Calculated properties

Ti2ON (P4/mmm) | r²SCAN | formation energy from the elements -2.24 eV atom⁻¹
In2Se5 (indium selenide) (C2/m) | r2SCAN+rVV10 | total magnetic moment per atom 0.00 Bohr magnetons per atom
Sc-Ir-Ga compound Sc3Ir4Ga8 (Fm-3m), neutral Ga vacancy, Ga-rich | r²SCAN | E_f 0.76 eV
Au9Si2O11N (P1) | r²SCAN | K_0 45 GPa